DFT results

compound; space group; system; method; distance from He to its nearest atom (in the bulk, charge 0) [Å]; Löwdin charge of He (in the bulk, charge 0) [e]; relaxation volume (in the bulk, charge 0) [Å³]
C; Fd-3m; interstitial He at the 90° Shockley partial, Burgers vector 1/6⟨112⟩, line along ⟨110⟩, glide plane (111), core structure: glide set, with the double-period reconstruction, one defect per 10.1 Å of line; r2SCAN; 1.60; 0.12; 4.3